First-principles data

| compound | symmetry | case | method | result |
|---|---|---|---|---|
| H2GaBr5 | P1, No. 1 | - | rVV10 | wavenumber of the lowest-lying optical phonon at the Brillouin zone centre (negative if imaginary) 35.62 cm⁻¹ |
| AuAgCl6 | R-3 | -1% biaxial strain in the (0001) plane | DFT-PBEsol | wavenumber of the lowest-lying optical phonon at the Brillouin zone centre (negative if imaginary) 56.80 cm⁻¹ |
| SrPdH6 | R-3m, No. 166 | - | DFT (r2SCAN) | wavenumber of the lowest-lying optical phonon at the Brillouin zone centre (negative if imaginary) 88.82 cm⁻¹; mean high-frequency relative permittivity 4.812; mean long-wavelength refractive index 2.194; double refraction (ne − no) 0.048 |
| Nb5Ag | Cmmm, No. 65 | +3% uniaxial strain parallel to [100] | DFT (r2SCAN) | wavenumber of the lowest-lying optical phonon at the Brillouin zone centre (negative if imaginary) 91.13 cm⁻¹ |
| MgCd2Hg2Te5 | R3m, No. 160 | - | PET-OMat-S+D3(BJ) (machine-learned potential) | wavenumber of the lowest-lying optical phonon at the Brillouin zone centre (negative if imaginary) 13.89 cm⁻¹ |
| TaMoSSe3 | P3m1, No. 156 | - | r2SCAN+D3(BJ) | wavenumber of the lowest-lying optical phonon at the Brillouin zone centre (negative if imaginary) 21.74 cm⁻¹ |
| CaNiLiGa | R3m, No. 160 | cell parameters taken from SrNiLiGa | DFT (r2SCAN) | wavenumber of the lowest-lying optical phonon at the Brillouin zone centre (negative if imaginary) 110.8 cm⁻¹ |
| Cs2TlCl3 | Immm, No. 71 | (001)-plane biaxial strain: -1.5% | hybrid DFT (HSE06) | wavenumber of the lowest-lying optical phonon at the Brillouin zone centre (negative if imaginary) -40.57 cm⁻¹ |
| As4Se3 | R-3m, No. 166 | - | r2SCAN+D3(BJ) | wavenumber of the lowest-lying optical phonon at the Brillouin zone centre (negative if imaginary) 25.17 cm⁻¹ |
| ZrTiMo2Si2 | P4mm, No. 99 | - | PET-MAD-S 1.6 (machine-learned potential) | wavenumber of the lowest-lying optical phonon at the Brillouin zone centre (negative if imaginary) 131.3 cm⁻¹ |
| CaV2PdO8 | P-3, No. 147 | - | DFT (r2SCAN) | wavenumber of the lowest-lying optical phonon at the Brillouin zone centre (negative if imaginary) -52.17 cm⁻¹; mean high-frequency relative permittivity 5.513; mean long-wavelength refractive index 2.348 |
| Ca3MgPBiI2 | Pm, No. 6 | - | DFT (r2SCAN) | wavenumber of the lowest-lying optical phonon at the Brillouin zone centre (negative if imaginary) 46.57 cm⁻¹ |